Simulation summary

A N-site vacancy next to Ge substituting for Al in AlN (charge +1, spin 1/2, about Cs symmetry, nucleus: Al with 4 N at 1.88 to 1.90 Å, 6.17 Å from the atom with the most spin, mean of 2 alike) was studied in r2SCAN on HSE06 geometries, where its aluminum-27 nuclear quadrupole coupling eQV_zz/h equals 1.52 MHz and its spin-up minus spin-down electron count in the atom's Voronoi cell equals 0.006 electrons.